DFT results

formula; space group; system; method; result
LiLuAl₂; F4̄3m, No. 216; -; r²SCAN; net magnetic moment 0.00 μB/atom
SrMg₂Se₃; Cmc2₁, No. 36; -; r²SCAN; volume 29.9 Å³/atom
pyrite-type magnesium fluoride; -; -; r²SCAN; net magnetic moment 0.00 μB/atom
Mg₂CuGa; P6₃/mmc, No. 194; -; a learned potential, on a structure that the potential relaxed and DFT didn't; "volume by a learned potential, on a structure that it relaxed and DFT didn't 17.32 Å³ per atom; formation energy by a learned potential, on a structure that it relaxed and DFT didn't -0.108 eV per atom; energy above rivals by a learned potential, on a structure that it relaxed and DFT didn't 63 meV per atom"
Sr₂Mg₂Au; Immm, No. 71; wavelength: 350, thickness: 10; GGA-PBEsol; "least plasma energy over polarisations 2.72 eV; ratio of the second-greatest to the greatest of the three principal plasma energies 0.86; reflectance at 350 nm 44 %; plasmonic quality −ε1/ε2 at 350 nm 0.60; lightness L* 87; redness a* -2"
In2S; P-3m1; -; r2SCAN+rVV10; volume 24.8 Å³/atom
SrAlGe; P6₃/mmc, No. 194; -; GGA-PBEsol; "density 4.21 g/cm³; states at Fermi level 0.45 per eV per atom"
CaPtSi; P6̄m2, No. 187; -; GGA-PBEsol; volume 20.5 Å³/atom